MoTi4HfN6 (100) surface in No. 12, 13.6 Å thick / HSE03 / density of electronic states g(E) within roughly 0.2 eV on either side of the Fermi level: 0.257 states/eV per atom
PtRh2Ir (11-20) surface in No. 166, 12.2 Å thick / HSE06 / density of electronic states g(E) within roughly 0.2 eV on either side of the Fermi level: 0.903 states/eV per atom
HfZrSn in P4/nmm / PBEsol / density of electronic states g(E) within roughly 0.2 eV on either side of the Fermi level: 0.711 states/eV per atom
Sc2ZrN2 in R-3m, (11-20) surface, 8.0 Å film / r2SCAN+SOC / density of electronic states g(E) within roughly 0.2 eV on either side of the Fermi level: 0.699 states/eV per atom
Ru3NbGe2 in No. 123 / r2SCAN+SOC / density of electronic states g(E) within roughly 0.2 eV on either side of the Fermi level: 0.551 states/eV per atom
Ga2Ba3Si4 (110) surface in No. 12, 7.9 Å thick / r2SCAN+SOC / density of electronic states g(E) within roughly 0.2 eV on either side of the Fermi level: 0.400 states/eV per atom
Al2Zn2Ca, (100) film, t ≈ 8 Å, outermost Al atoms replaced with Si / r2SCAN (remark: doubtful) / density of electronic states g(E) within roughly 0.2 eV on either side of the Fermi level: 0.314 states/eV per atom
SrPd4Bi2, (001) film, about 11 Å thick (on the ordered crystal's own axes) / N12 / density of electronic states g(E) within roughly 0.2 eV on either side of the Fermi level: 0.655 states/eV per atom